Simulation summary

Calculations on Ru2PbO6 (P-31m) with MACE-MPA-0 (machine-learned potential) (remark: without LO-TO splitting) yield a highest Γ-point phonon frequency of 526 1/cm. Calculations on Al5Ni4Co3Ti2 (P4mm) with PET-OMat-S (machine-learned potential) yield an isotropic shear modulus μ (Hill approximation) of 62.42 GPa, an E_Hill of 165.9 GPa, a C11 of 199.3 GPa, a C12 of 133.4 GPa, a C13 of 146.4 GPa and a C33 of 211.0 GPa. Calculations on a KHS(11-20) slab (R3m) (12.3 Å slab) with mBEEF yield an E_vac − E_VBM of 5.23 eV. With HSE06, we obtain for ZnCu3Ba4 (Pmm2) a theoretical band gap of 0.00 eV. With r2SCAN, we obtain for a Ta_{Zr} center (next to 6 Te) in Zr3Se2Te4 (P-3m1) (1-in-12 replacement) (remark: doubtful: it includes the strain energy of another functional's geometry) a substitutional energy of 2.08 eV. Calculations on HfZn3Al2Ga (C2/m) with HSEsol yield a volume per atom of 17.7 Å³/atom. Calculations on a neutral V_{Rh} center (next to 8 Pt and 4 Rh) in Pt5Rh3 (C2) (32-site supercell) with PBEsol yield a N(E) within ~0.4 eV of EF of 1.508 states/eV per atom. Calculations on a Ga3NiRu2Zr3(10-10) slab (P-62m) (6.1 Å slab) with PBEsol yield a N(E) within ~0.2 eV of EF of 0.677 states/eV per atom. Calculations on Sc2Zr3Co2 (P-1) with WC yield a N(E) within ~0.4 eV of EF of 1.166 states/eV per atom. With HSE06, we obtain for CsSmSe2 (R-3m) a theoretical band gap of 0.00 eV. With r2SCAN, we obtain for PdBaO3 (P63mc) an average electron effective mass of 1.46 m0. With r²SCAN+rVV10, we obtain for a neutral V_{Se} center (site 4 of 4) in Cr5TlSe8 (C2/m) (28-site supercell) a theoretical highest occupied to lowest unoccupied eigenvalue gap of 0.000 eV. Calculations on Zn4La4SiGe3 (C2) with MACE-MPA-0 (machine-learned potential) yield an isotropic shear modulus μ (Hill approximation) of 46.56 GPa, an E_Hill of 113.6 GPa, a highest zone-center phonon frequency of the computed cell of 314.8 1/cm, an energy relative to the composition-weighted average of LaZnSi and LaZnGe in their I-4m2 forms of 1.164 meV atom⁻¹, a Voigt-Reuss-Hill Poisson ratio ν_VRH of 0.220 and a longitudinal sound velocity vl (polycrystalline) of 4.520 km s⁻¹. Calculations on a neutral V_{Al} center in AlGa3La3 (P-1) (28-atom supercell, referenced to the pure elements) with HSE06 (remark: doubtful: it includes the strain energy of another functional's geometry) yield a formation energy of 1.76 eV. With r²SCAN+D3(BJ), we obtain for a CuPd2Sc3(110) slab (P4/mmm) (6.9 Å slab) a work function Φ of 3.57 eV. With HISS, we obtain for K2CdSn (Cmcm) a theoretical max. energy gap near EF of 0.324 eV and a theoretical highest occupied to lowest unoccupied eigenvalue gap of 0.324 eV.